Computed values

Calculations on Bi16 Ni1 O56 Pt1 Ti14 (space group C2) with HSE06 yield a calculated band gap of 1.84 eV.

Calculations on Ag1 Au2 Li1 O6 Ti2 (space group C2/m) with G0W0 with spin-orbit coupling yield a calculated band gap of 2.07 eV.

Calculations on Al3 Ba1 Li1 N4 (space group P-1) with r2SCAN+rVV10 yield a net magnetic moment of 0.00 μB/atom.

Calculations on Al2 Bi2 K1 N3 Ti8 (space group P4/mmm) with r2SCAN yield a bulk modulus of 73 GPa.

With r2SCAN, we obtain for Mo6 S8 Th1 (space group R-3) a density of 6.42 g/cm³, an energy above competing phases of -29 meV/atom and a cohesive energy of 5.33 eV/atom.

With r2SCAN, we obtain for Li2 Mn1 Na6 O6 (space group R-3) a formation energy of -1.52 eV/atom.

With r2SCAN+U, we obtain for Mn2 Ni11 O13 (space group P-1) a volume of 9.4 Å³/atom.

Calculations on In4 Mg3 (space group Cmmm) with r2SCAN+rVV10 yield a net magnetic moment of 0.00 μB/atom.

With r2SCAN+rVV10, we obtain for Al3 In2 N8 Sb1 Zn2 (space group P1) a calculated least direct gap of 1.57 eV.

With r2SCAN, we obtain for Zr6Tc3Ni13Si7 (space group R3m) a formation energy of -0.71 eV/atom.

With r2SCAN, we obtain for H2 Mg1 O4 Ru1 (space group P63/m) a volume of 10.9 Å³/atom.

Calculations on Ba1 O4 Sr1 Ti1 (space group P4/nmm) with HSE06 yield a calculated least direct gap of 3.59 eV and a calculated band gap with spin-orbit coupling of 3.47 eV.

Calculations on SrFe7Sc15InS32 (space group Cm) with r2SCAN yield a bulk modulus of 77 GPa.

Calculations on P on S's site in Li7Ba6Cu3MgGe4Si2S24 (space group P1) with the study of a defect (r2SCAN, against HSE06's band edges) yield a defect's formation energy in mid-gap, under the growth that favours it of 1.01 eV and a peak energy of the acceptor's emission of 1.70 eV.

With r2SCAN, we obtain for Be1 Ni4 Ta1 (space group R3m) a shear modulus of 112 GPa and a Young's modulus of 289 GPa.

With an optimally tuned hybrid with spin-orbit coupling, we obtain for delafossite YCuO2 (space group R-3m) a calculated band gap of 4.58 eV. When YCuO2 (phase not stated) is measured, the optical gap is 3.5 eV.